Task: estimate the HSE06 result for tetragonal ZnBeGe₂N₄ (I4̄).
Answer: atomic volume 10 Å^3/atom

Q: What does r²SCAN+rVV10 give for tetragonal ordered ZnSe₀.₂S₀.₈ (I4̄m2)?
A: The magnetic moment is 0.0 μB/atom.